Within optPBE-vdW, Cd8 Ge1 P15 Sr12 (No. 8) is found to have a calculated highest occupied to lowest unoccupied eigenvalue gap of 0.000 eV. Within r2SCAN-L, a Ga-for-Cd substitution in Cd1 Hg1 Te2 (No. 122) (site fraction 1/8) is found to have a calculated highest occupied to lowest unoccupied eigenvalue gap of 0.000 eV. Within DFT-HSE06, Na1 O6 Ru1 Sr2 (No. 14) is found to have a calculated highest occupied to lowest unoccupied eigenvalue gap of 1.049 eV and a max. atomic spin moment ms of 0.559 μB. Within DFT-PBEsol, a vanadium-for-Cr substitution (6-fold site) in Ag1 Cr3 O8 (No. 2) (site fraction 1/9) (remark: doubtful: it relaxed to a cell whose proportions differ from the given one's by over 8%) is found to have a calculated highest occupied to lowest unoccupied eigenvalue gap of 0.000 eV. A Ce-for-vanadium substitution in Ca1 O5 V2 (No. 59) (site fraction 1/8) was studied in DFT-HSE06, where its calculated highest occupied to lowest unoccupied eigenvalue gap equals 2.823 eV, its total spin moment per cell equals 1 μB and its max. atomic spin moment ms equals 0.710 μB. Within PBE0, a neutral F vacancy in F6 Na1 Sr1 V1 (No. 149) (supercell of 27 atoms) is found to have a calculated highest occupied to lowest unoccupied eigenvalue gap of 1.082 eV, a total spin moment per cell of 7 μB and a max. atomic spin moment ms of 2.300 μB. Ag2ZnSnS3Te (P1) was studied in rev-vdW-DF2, where its calculated highest occupied to lowest unoccupied eigenvalue gap equals 0.065 eV. Cs1 Ir1 O4 Rb2 (No. 119) was studied in DFT-HSE06, where its calculated highest occupied to lowest unoccupied eigenvalue gap equals 1.613 eV and its max. atomic spin moment ms equals 0.805 μB. Within DFT (LDA), stannite Cu2HgGeS4 is found to have a calculated highest occupied to lowest unoccupied eigenvalue gap of 0.017 eV. Within DFT-PBEsol, a Sn-for-Ga substitution in Al1 Ga2 In3 Sb6 (No. 115) (site fraction 1/4) is found to have a calculated highest occupied to lowest unoccupied eigenvalue gap of 0.000 eV. Within SOGGA11, a Rh-for-In substitution in In1 Sb1 (site fraction 1/16) is found to have a calculated highest occupied to lowest unoccupied eigenvalue gap of 0.000 eV. Se4 Sn1 Ti1 (No. 13) was studied in EV93, where its calculated highest occupied to lowest unoccupied eigenvalue gap equals 0.154 eV.